At the r2SCAN with HSE06 band edges level, the Cl_O defect in Y₆TeO₁₂ (R3̄, No. 148) (on the 18f position with (x, y, z) = (0.04, 0.18, 0.89)) shows a transition level above valence band (+1/-1) of 3.06 eV and a transition level below conduction band (+1/-1) of 1.68 eV.